First-principles data

| Formula | Space group | System | Theory | Remark | Formation energy [eV] |
|---|---|---|---|---|---|
| tetragonal Ni5InP | #123 | V_Ni^× center (12-fold site), 28-atom cell, from the pure elements | OFR2 | doubtful: it includes the strain energy of another functional's geometry | 0.57 |
| tetragonal SrIrGe3 | #107 | V_Ir^× center, 25-atom cell, from the pure elements | vdW-DF2 | doubtful: it includes the strain energy of another functional's geometry | 1.33 |